Relaxed structures from a DFT study of Sc on Al's site next to interstitial N in AlN (P63mc)

They can include metastable forms, forms that only their symmetry keeps from distorting, and reference structures, such as a clean host or a free molecule. Many lattices were held, and may come from another functional. Learned potentials proposed many of the starting structures, and made any amorphous part.

A supercell with the defect (79 Al, 81 N and 1 Sc atoms, charge +2, net moment 1 μB), relaxed in HSE06:
161
Lattice="-12.4285 0 0 6.2142 -5.3817 9.9579 -1.5536 13.4542 0" pbc="T T T"
Al -12.44 1.766 0.007
Al -9.308 1.763 -0.001
Al -6.215 1.792 0.011
Al -3.112 1.799 0.016
Al -4.66 4.479 0.005
Al -1.561 4.477 0
Al -6.192 7.171 0.001
Al -3.125 7.173 0.003
Al -7.753 9.891 0.008
Al -4.662 9.871 0.009
Al -1.568 9.891 0.008
Al -12.43 12.559 0.005
Al -9.317 12.557 0.007
Al -6.21 12.568 0.01
Al -3.122 12.558 0.01
N -10.867 4.266 1.835
N -9.128 7.291 1.814
N -0.172 7.291 1.837
N -10.878 -0.907 1.899
N -7.758 -0.913 1.903
N -4.652 -0.879 1.905
N -1.578 -0.894 1.901
N -9.297 1.735 1.895
N -0.021 1.744 1.903
N -6.21 1.789 1.909
N -3.109 1.802 1.91
N -7.77 4.48 1.906
N -4.657 4.479 1.907
N -1.543 4.489 1.91
Sc -10.854 6.286 1.916
N -6.179 7.177 1.896
N -3.138 7.184 1.897
N -10.878 9.863 1.9
N -7.74 9.907 1.903
N -4.667 9.877 1.903
N -1.589 9.912 1.895
Al -10.871 0.881 2.483
Al -7.745 0.87 2.494
Al -4.655 0.906 2.503
Al -1.578 0.884 2.496
Al -9.287 3.508 2.48
Al -0.019 3.523 2.473
Al -6.206 3.577 2.494
Al -3.105 3.587 2.498
Al -7.712 6.281 2.463
Al -4.657 6.27 2.481
Al -1.605 6.292 2.474
Al -9.287 9.025 2.463
Al -6.209 8.972 2.479
Al -3.119 8.981 2.482
Al -0.047 9.04 2.482
Al -10.874 11.667 2.486
Al -7.748 11.684 2.493
Al -4.671 11.664 2.501
Al -1.574 11.69 2.487
N -10.574 5.765 4.174
N 1.284 6.8 4.182
N -9.32 -1.783 4.387
N -6.194 -1.775 4.399
N -3.121 -1.794 4.406
N -0.024 -1.743 4.384
N -7.726 0.861 4.398
N -4.65 0.904 4.41
N -1.581 0.896 4.4
N 1.558 0.893 4.39
N -9.252 3.47 4.388
N -6.201 3.576 4.401
N -3.091 3.592 4.404
N -0.005 3.551 4.382
N -7.739 6.264 4.379
N -4.657 6.264 4.381
N -1.577 6.292 4.384
N -9.315 9.014 4.378
N -6.224 8.957 4.388
N -3.117 8.975 4.39
N -0.067 9.09 4.39
Al -7.758 -0.914 4.982
Al -4.653 -0.878 5.005
Al -1.576 -0.888 4.983
Al 1.548 -0.898 4.979
Al -9.274 1.701 4.982
Al -0.023 1.738 4.974
Al -6.198 1.783 5
Al -3.113 1.801 5.003
Al -7.752 4.45 4.983
Al -4.652 4.478 4.977
Al -1.544 4.488 4.984
Al -6.163 7.169 4.979
Al -3.153 7.183 4.978
Al -7.733 9.917 4.976
Al -4.672 9.867 4.979
Al 1.532 9.901 4.987
Al -1.614 9.954 4.985
Al 1.601 4.084 5.084
Al -8.992 7.373 5.085
Al -0.31 7.417 5.085
N -6.221 -3.602 6.869
N -3.113 -3.599 6.874
N -0.009 -3.582 6.881
N 3.102 -3.587 6.88
N -7.772 -0.909 6.877
N -4.661 -0.89 6.926
N -1.553 -0.901 6.876
N 1.551 -0.902 6.878
N -6.204 1.788 6.923
N -3.111 1.795 6.925
N 0.007 1.796 6.868
N 3.108 1.784 6.878
N -7.773 4.485 6.875
N -4.658 4.494 6.871
N -1.538 4.494 6.875
N 1.562 4.466 6.885
N -9.326 7.176 6.866
N -6.222 7.171 6.872
N -3.106 7.175 6.872
N -0.009 7.195 6.885
Al -6.228 -1.806 7.461
Al -3.092 -1.81 7.458
Al -0.001 -1.789 7.479
Al 3.102 -1.79 7.476
Al -7.775 0.879 7.462
Al -4.657 0.897 7.522
Al -1.538 0.886 7.456
Al 1.555 0.887 7.469
Al -6.208 3.604 7.455
Al -3.104 3.612 7.453
Al -0.016 3.576 7.492
Al 3.134 3.568 7.498
Al -7.755 6.264 7.492
Al -4.66 6.282 7.474
Al -1.569 6.275 7.492
Al 1.544 6.275 7.468
Al -6.216 8.966 7.472
Al -3.11 8.97 7.473
Al -0.005 9.005 7.502
Al 3.093 8.993 7.494
N -3.076 -1.826 9.349
N -1.515 0.882 9.343
N -6.223 3.632 9.345
N -3.096 3.636 9.343
N -4.664 -4.486 9.368
N -1.543 -4.495 9.366
N 1.555 -4.478 9.38
N 4.646 -4.491 9.371
N -6.242 -1.825 9.352
N 0.006 -1.799 9.375
N 3.105 -1.796 9.373
N 1.556 0.889 9.363
N 4.633 0.884 9.352
N 0.001 3.587 9.377
N 3.107 3.588 9.379
N -7.779 6.294 9.369
N -4.661 6.289 9.368
N -1.544 6.292 9.372
N 1.548 6.278 9.351
N -4.656 0.898 9.537
Al -4.656 -1.026 9.89
Al -6.316 1.861 9.891
Al -2.992 1.863 9.88
Al -1.543 -0.908 9.954
Al -4.661 4.501 9.952
